Calculated properties

Compound; Space group; System; Theory; Remark; Result
trigonal Na6O2S; No. 162; -; r²SCAN; -; "single-crystal elastic constant C44 20.01 GPa; maximum zone-centre phonon frequency ω_max of the modelled cell 399.0 1/cm; ν_VRH 0.278; longitudinal wave speed cL in a polycrystal 5.222 km/s; S-wave velocity of the polycrystalline material 2.895 km/s; ΘD (elastic) 352.7 K"
Ca2MgO3; P-3m1; -; r²SCAN; -; calculated Eg^dir 5.176 eV
rhombohedral MgHfF6; No. 148; using the MgTiF6 cell parameters; HSE06; without LO-TO splitting; highest Γ-point phonon frequency 666 1/cm
tetragonal LiHg2TlSe4; No. 121; -; optB88-vdW; -; "single-crystal elastic constant C44 16.37 GPa; maximum zone-centre phonon frequency ω_max of the modelled cell 340.4 1/cm; ν_VRH 0.367; longitudinal wave speed cL in a polycrystal 2.731 km/s; S-wave velocity of the polycrystalline material 1.253 km/s; ΘD (elastic) 135.9 K"
KRb2InCl6; R-3; on the lattice of Cs2KInCl6; MGGAC; -; calculated band-gap energy 5.01 eV
trigonal TlAl3P4; No. 156; -; GFN1-xTB (tight binding); -; "G_Hill 29.91 GPa; Hill-averaged Young's modulus 76.86 GPa; single-crystal elastic constant C11 100.3 GPa; single-crystal elastic constant C12 40.71 GPa; single-crystal elastic constant C13 32.17 GPa; single-crystal elastic constant C33 126.6 GPa"
tetragonal BaNiGe; No. 129; -; PBEsol; -; "single-crystal elastic constant C33 21.95 GPa; single-crystal elastic constant C44 7.17 GPa; direction-averaged Drude plasma frequency 3.392 eV; intraband plasma energy for polarisation parallel to the basal plane 3.979 eV; direction-averaged ρλ 19.27 10⁻¹⁶ Ω m²; ρλ perpendicular to the c-axis 14.42 10⁻¹⁶ Ω m²"
PtCuAgZn; P4mm; -; r²SCAN; -; "ρλ perpendicular to the c-axis 10.36 10⁻¹⁶ Ω m²; out-of-plane (c-axis) ρλ product 10.45 10⁻¹⁶ Ω m²"